First-principles data

Crystal  Method  Remark  Result
ZrS2 on Mo0.5W0.5Se2  r2SCAN+rVV10 with HSE06 band edges  -  electron barrier from the lower sheet into the upper -1.262 eV
LaSn3(110) (Pm-3m) on a TiIr3(110) (Pm-3m) substrate  r2SCAN+rVV10  -  work of separation 3.41 J/m²; shortest distance across 2.59 Å; contact potential -0.60 eV
Fe gate electrode on amorphous SiO2  r²SCAN  a learned potential made the glass  effective work function 4.164 eV; work function of the parted electrode 3.963 eV
La4Ti3O12(0001) (R-3) on a SnO2(101) (P4_2/mnm) substrate  r2SCAN+rVV10  -  work of separation 1.25 J/m²; shortest distance across 2.05 Å; interface dipole -1.55 eV
TaRu/AlGaN2(10-10) contact  r2SCAN with HSE06 band edges  this method failed its lab check  electron barrier 1.55 eV; hole barrier 2.64 eV
K0.5Na0.5TaO3/LaScO3 heterojunction (substrate: K0.5Na0.5TaO3(001))  a dielectric-dependent hybrid + spin-orbit coupling  -  hole barrier from the first layer into the second -0.216 eV; calculated first layer's gap 3.946 eV; calculated second layer's gap 6.212 eV
Sb(0001) (R-3m) on a LaPt2(111) (Fd-3m) substrate  r2SCAN+rVV10  -  work of separation 1.62 J/m²; shortest distance across 2.63 Å; contact potential 1.66 eV
Pm-3m ZrRu(100) on R-3c Ga2O3(01-12)  r2SCAN+rVV10  this method failed a lab check: work of separation  work of separation 3.14 J/m²
film of SnO2(110) (P4_2/mnm) on MgO(100) (Fm-3m)  r2SCAN+rVV10 with HSE06 band edges  -  valence offset (film less substrate) -0.87 eV; conduction offset (film less substrate) -4.71 eV
PbZrO3(001) (Pbam) (distorted by relaxation) on a RuAl(100) (Pm-3m) substrate  r2SCAN+rVV10  it rests on a soft mode; an idealized interface; this method failed its lab check  inverse interface capacitance with relaxed ions -0.1 m²/F; added equivalent oxide thickness with relaxed ions 0.0 Å
amorphous BO1.29N0.14/Si stack  r²SCAN  a learned potential made the glass; this method failed its lab check  insulator density 1.561 g/cm³; insulator's optical permittivity 2.032
Na(110) (Im-3m) on a ZnSe(110) (F-43m) substrate  r2SCAN+rVV10  this method failed a lab check: work of separation  work of separation 0.63 J/m²
Na/diamond(100) contact  r²SCAN  -  interface energy 4.44 J/m²
BaF2(111) (Fm-3m) on a Pt(111) (Fm-3m) substrate  r2SCAN+rVV10  an idealized interface; this method failed its lab check  inverse interface capacitance with relaxed ions -0.6 m²/F; added equivalent oxide thickness with relaxed ions -0.2 Å
Gd3Si5/InAlAs2(001) contact  r2SCAN with HSE06 band edges  this method failed a lab check: a barrier's change between two contacts on one III–V crystal; this method failed a lab check: a barrier's change between two nitrides or other such compounds on Si or Ge; 4f levels left out  electron barrier 0.36 eV; hole barrier 1.00 eV
P6/mmm SrAg5(0001) on P63/mmc Ta4AlC3(0001)  r2SCAN+rVV10  -  work of separation 2.95 J/m²; shortest distance across 2.81 Å; contact potential -0.70 eV
α-FeSi2/Si(111) contact, with Sb segregated at the interface  r2SCAN with HSE06 band edges  this method failed its lab check  electron barrier 0.51 eV; hole barrier 0.61 eV
TiB2/Ga2AsP(110) contact  r²SCAN  -  interface energy 1.98 J/m²
TiO2(110) (P4_2/mnm) on an InAs(110) (F-43m) substrate  r2SCAN+rVV10  -  work of separation 0.25 J/m²; shortest distance across 1.79 Å; interface dipole 1.03 eV
InAsP (P content 93.75%)/InGaAs (In content 37.5%) heterojunction (substrate: InP(110))  HSE06 + spin-orbit coupling  -  electron barrier from the first layer into the second -0.302 eV; hole barrier from the first layer into the second -0.436 eV; calculated first layer's gap 1.313 eV; calculated second layer's gap 0.575 eV
Nb5Te4(110) (I4/m) on top of AgGaTe2(110) (I-42d)  r2SCAN+rVV10 with HSE06 band edges  this method failed a lab check: a barrier's change between two metals on one substrate  electron barrier 1.00 eV; hole barrier 0.06 eV
largely disordered Be3W gate electrode on amorphous Al2O3, with 2 interfacial O atoms per nm²  r²SCAN  a learned potential made the glass  work function of the parted electrode 4.519 eV; unrelaxed work of separation 3.231 J/m²
NbN(10-10) (P-6m2) on a Ca4As2O(001) (I4/mmm) substrate  r2SCAN+rVV10  -  shortest distance across 2.62 Å; interface dipole 2.06 eV
film of AlInP2(112) (P-4m2) [zincblende (110)] on InI(010) (Cmcm)  r2SCAN+rVV10 with HSE06 band edges  -  valence offset (film less substrate) -0.46 eV; conduction offset (film less substrate) 0.31 eV